| Crystal | Case | Theory | Remark | Result |
|---|---|---|---|---|
| Br-substituted, OH-terminated amorphous InGaZnO$_4$ (rearranged, 1.7 OH nm⁻² replaced) | removal of one surface atom as ZnBr2(g), surface unit cell of 1.16 nm² | RPBE//r2SCAN+rVV10 | not checked against measurements; an upper bound; one patch of a glass that a learned potential made | removal energy (at the easiest site found, with any ligands taken from the surface) 2.68 eV |
| isolated Co⁰–Os⁰ atom pair | most stable electronic state found, E = 0 for the dissociated atoms | scalar-relativistic Hartree-Fock | not checked against measurements | interaction energy (0.35 Å apart) 7353.5 eV; interaction energy (0.4 Å apart) 4959.6 eV; interaction energy (0.45 Å apart) 3462.4 eV; interaction energy (0.5 Å apart) 2484.4 eV; interaction energy (0.6 Å apart) 1334.4 eV; interaction energy (0.7 Å apart) 722.7 eV |